{"formula": "Ge2STe", "sg": "R3m", "case": "(0001) biaxial strain, ε = -0.75%", "xc": "optB88-vdW", "cell volume per atom [Å^3/atom]": 25.6}